First-principles data

We ran r2SCAN meta-GGA on an O atom (bonded to 2 Ga and 1 Zn; 3.15 Å from the defect) at an O vacancy (charge +2; the missing O was bonded to 1 In and 2 Ga; nearest metals Ga at 1.9 Å, Ga at 2.2 Å, In at 2.7 Å, Ga at 3.2 Å and Zn at 3.5 Å) in low-density amorphous InGaZnO4 (5.24 g/cm³) (remark: such values missed their lab check; a learned potential made the glass) and found that its NQCC C_Q for ¹⁷O is 4.07 MHz and its asymmetry η_Q of the quadrupole coupling tensor is 0.82. We ran r2SCAN meta-GGA on an O atom (bonded to 3 Ga; 2.96 Å from the defect) (the higher in coupling of 2 such) at an O vacancy (charge 0; the missing O was bonded to 3 Ga; nearest metals Ga at 1.2 Å, Ga at 1.9 Å, Ga at 2.5 Å, Ga at 3.3 Å and Ga at 3.4 Å) in Ga2O3 (amorphous) (remark: such values missed their lab check; a learned potential made the glass; includes a lasting rearrangement of the glass) and found that its NQCC C_Q for ¹⁷O is 5.40 MHz and its asymmetry η_Q of the quadrupole coupling tensor is 0.50. We ran HSE06 on r²SCAN geometries on an O atom (neighbours Zn at 1.91 Å (which has 4 O), Zn at 1.93 Å (4 O), Zn at 2.02 Å (3 O), Zn at 2.14 Å (3 O); 2.83 Å from the defect) at an O vacancy (charge 0; the missing O was bonded to 4 Zn; nearest metals Zn at 1.7 Å, Zn at 1.9 Å, Zn at 1.9 Å, Zn at 3.0 Å and In at 3.4 Å) in non-crystalline In–Ga–Zn oxide with [In]:[Ga]:[Zn] = 1:1:4 (remark: such values missed their lab check; a learned potential made the glass; the sign means little, as η is near 1) and found that its NQCC C_Q for ¹⁷O is 2.51 MHz and its asymmetry η_Q of the quadrupole coupling tensor is 0.85. We ran HSE06 on r²SCAN geometries on an O atom (bonded to 2 In and 2 Ga; to 1 In and 2 Ga without the defect; 3.98 Å from the defect) at an O vacancy holding two H (charge +2; as one H on metal and a hydroxyl; the missing O was bonded to 3 Ga; nearest metals Ga at 2.0 Å, Ga at 2.2 Å, Ga at 2.6 Å, Ga at 3.2 Å and Ga at 3.4 Å) in amorphous indium gallium oxide with an atomic In:Ga ratio of 1:5 (remark: such values missed their lab check; a learned potential made the glass; the sign means little, as η is near 1) and found that its NQCC C_Q for ¹⁷O is 2.22 MHz.